Simulation summary

## beta-silicon nitride, Si-site Mn, charge +1, spin 1, about Cs symmetry, nucleus: Si with 4 N at 1.72 to 1.76 Å, 3.09 Å from the atom with the most spin, mean of 2 alike
DFT-HSE06 results
remark: the isotropic part lacks core polarization
²⁹Si isotropic hf coupling (A$_{xx}$ + A$_{yy}$ + A$_{zz}$)/3: -7.00 MHz
anisotropic ²⁹Si hyperfine constant b (A∥ = a + 2b): -0.91 MHz